First-principles data

When an IrSn4(010) slab in Ccce, orthorhombic (5.7 Å thick film) is calculated with r²SCAN, the average nearest-neighbor distance is 2.738 Å, the film thickness t from the outermost nuclear positions is 2.768 Å and the separation of the closest pair of atoms is 2.738 Å.

We ran BLYP on a neutral Co-on-Ag antisite in Co2AgAl2 in R3m (35-atom cell) and found that its density of states within about 0.4 eV of the Fermi energy is 0.938 states/eV per atom, its spin polarisation of the electronic states near the Fermi level is -43.60 %, its total spin moment per cell is 13.43 μ_B and its largest local magnetic moment (spin contribution) is 1.400 μ_B.

We ran r2SCAN+SOC on HfPd2Cu in I4/mmm, tetragonal and found that its density of states within about 0.2 eV of the Fermi energy is 0.360 states/eV per atom and its average Fermi velocity is 5.578 10⁵ m/s.

We ran GGA-PBEsol on LaZr2Sn in Cmcm, orthorhombic and found that its K0 is 65 GPa.